Simulation summary

With r²SCAN+rVV10, we obtain for a pseudomorphic Mo film on Al(100) (3 monolayers) a surface work function of 4.31 eV, a min. distance, first deposited layer to substrate aluminum atoms of 2.75 Å, an abs(μ_spin) per atom (Hirshfeld, top layer) of 0.00 μ_B and a surface-layer d-band centre with respect to the Fermi level of 0.06 eV.
Calculations on initially bare CoSi2(111), ending in a Si-Co-Si trilayer, after adsorbing 8.2 F per nm² (1.10 nm² cell) with r²SCAN+rVV10 yield a surface work function of 6.94 eV and a Φ(modified) − Φ(unmodified) of 1.61 eV.
Calculations on a pseudomorphic W film on Mo(110) (1 monolayer) with r²SCAN+rVV10 yield a surface work function of 4.99 eV, a min. distance, first deposited layer to substrate molybdenum atoms of 2.66 Å, an average Bader charge of the first-layer atoms of -0.10 e, an abs(μ_spin) per atom (Hirshfeld, top layer) of 0.00 μ_B and a surface-layer d-band centre with respect to the Fermi level of 0.02 eV.
Calculations on initially bare Mo(100), after adsorbing 7.6 Cl per nm² (0.79 nm² cell) with rev-vdW-DF2//r²SCAN+rVV10 (remark: r2SCAN+rVV10 missed its lab check on level shifts; r2SCAN+rVV10's magnetism here may be an artefact) yield a surface work function of 5.34 eV and a Φ(modified) − Φ(unmodified) of 0.99 eV.